An H atom (neighbours In at 2.05 Å (which has 6 O), In at 2.19 Å (5 O); nearest O at 1.81 and 2.40 Å) at an O vacancy holding two H (charge +1; as two H on metals; the missing O was bonded to 1 In and 2 Ga; nearest metals Ga at 1.8 Å, In at 2.4 Å, In at 3.1 Å, Ga at 3.3 Å and Ga at 3.4 Å) in a-In-Ga-O (cation ratio In:Ga = 1:2) was studied in HSE06 on r²SCAN geometries (remark: a learned potential made the glass; this form is never the stable one in HSE06), where its net s spin on the atom (in its PAW sphere) equals 0.198 electrons.

Interstitial O paired with Ti substituting for Cu in Cu (space group Fm-3m) (108-site supercell, 1.81 Å apart, sharing 3 host neighbours, O beside 3 Cu) was studied in r²SCAN (remark: not checked against measurements), where its binding energy (positive if they attract) equals 1.056 eV.